With r²SCAN, we obtain for an ordered alloy formed by replacing 1 out of every 8 P atoms with Te in In1 P1 (No. 216) (neutral In8P7Te supercell, space group F-43m, uniaxial tension along [111], all other stress components relaxed) a distance between the In-P neighbours that the load stretches most (at 12.5% tensile strain) of 2.867 Å, a distance between the In-P neighbours that the load stretches most (at 15% tensile strain) of 2.975 Å, a distance between the In-P neighbours that the load stretches most (at 16.7% tensile strain) of 3.089 Å, a distance between the In-P neighbours that the load stretches most (at 17.5% tensile strain) of 3.134 Å, a distance between the In-P neighbours that the load stretches most (at 18.8% tensile strain) of 3.246 Å and a distance between the In-P neighbours that the load stretches most (at 20% tensile strain) of 3.406 Å.